{"formula": "AlGaN2", "sg": "Pmc21", "xc": "r2SCAN+rVV10", "remark": "doubtful: it includes the strain energy of another functional's geometry", "mixing energy relative to AlN and GaN in the P63mc structure [meV/atom]": 3.127}
{"formula": "Al3GaN4", "sg": "Cm", "xc": "DFT-HSE06", "remark": "doubtful: it includes the strain energy of another functional's geometry", "mixing energy relative to AlN and GaN in the P63mc structure [meV/atom]": 5.056}